r2SCAN+rVV10 gives I4/mcm Ni2B(211) on Pbcn W2C(111) a work of separation of 4.69 J/m², a shortest distance across of 1.97 Å and a contact potential of 0.89 eV.